orthorhombic NbRhTe2 (space group Cmce) by r2SCAN+rVV10 => formation energy per atom -0.49 eV atom⁻¹
monoclinic BiNa3O4 (space group P2/c) by r2SCAN meta-GGA => G 45 GPa, modulus of elasticity 111 GPa